Si-O hydrolysis step in acidic wet etching of low-k OSG (modeled by the Si(CH₃)₂(OH)-OSi(OH)₃ cluster) with aqueous H₃O⁺, 3 additional explicit water molecules, 1 M etchant, associative mechanism; LC-ωPBE-D3(BJ)/SMD//B3LYP-D4 (remark: this method missed its lab check; in ωB97M-V/SMD it lies below a neighboring minimum, so is no barrier from that side; probably too high, as the hydronium must stay beside the bond); free energy of TS1 (Si–O formation with H transfer) relative to the isolated reactants at 25 °C 87.6 kJ/mol